Calculated properties

Ag2HgGeS4 (space group Pc, No. 7) by HSE -> calculated min. direct gap 1.56 eV, calculated electronic band gap E_g with SOC included 1.55 eV
ZrGe (zirconium monogermanide) (space group Pnma, No. 62) by a learned potential, on slabs that it relaxed and DFT didn't -> weighted surface energy ⟨γ⟩ from the Wulff construction (slabs optimised with an ML potential, not with DFT) 1.64 J/m^2, relative area of the predominant {hkl} family on the equilibrium crystal shape (ECS), from MLIP-optimized slabs without DFT reoptimization 40 %, equilibrium crystal shape (ECS) flatness (slabs relaxed by ML potential, not DFT) 1.007, elongation of the Wulff construction from slabs optimized with a machine learning interatomic potential but not with DFT 1.12, Wulff shape sphericity (MLIP-relaxed slabs, no DFT relaxation) 0.91
HoSbTe3 (space group R3m) by r²SCAN+rVV10 -> ρ 6.73 g cm⁻³, energy relative to competing phases 27 meV atom⁻¹
chalcopyrite copper gallium diselenide (space group I-42d, No. 122) by the study of doping limits (r²SCAN, against HSE06's band edges) -> p-type doping limit relative to the valence band maximum -0.33 eV, upper limit of the Fermi level under n-type doping, measured down from the CBM 0.43 eV
Ta2AlC MAX phase (space group P63/mmc) by GGA-PBEsol -> calculated VBM–CBM gap 0.0 eV [experiment: band gap 0 eV (211 MAX phase, a metal, no gap)]
TiAg15 (space group Pmmm, No. 47) by r²SCAN -> mean atomic volume 17 Å3/atom
NaBi5O8 (space group P-1, No. 2) by HSE -> magnetic moment 0.0 μB per atom
Sr3TiO5 (space group I4/mcm, No. 140) by r²SCANh -> formation energy -3.2 eV/atom